Calculated properties

Q: What does r²SCAN+U give for NiGe(BO3)2 [R-3]?
A: The formation energy is -2.2 eV/atom.

Q: What does r²SCAN give for lutetium tungstate (Lu₂W₃O₁₂) [Pm]?
A: The density is 4.61 g/cm³.

Q: What does r²SCAN give for V₂GaO₄ [I4₁/amd]?
A: The formation energy is -2.4 eV/atom.

Q: What does r²SCAN give for Be₆B₂S [Immm]?
A: The volume is 9 Å³/atom.

Q: What does r²SCAN+rVV10 give for Cd₄SbPBr₂ [Pc]?
A: The volume is 31 Å³/atom.

Q: What does r²SCAN give for IrCoMgS₄ [Imma]?
A: The formation energy is -0.8 eV/atom.

Task: estimate the r²SCAN result for MoVNb₂Se₆ [P6₃/mcm].
Answer: formation energy -1.0 eV/atom

Q: What does r²SCAN give for Sc₉Lu₄Si₂S₁₁ [P1̄] (wavelength: 555, thickness: 200)?
A: The contrast of the reflectance between polarisations at 555 nm is 2 points.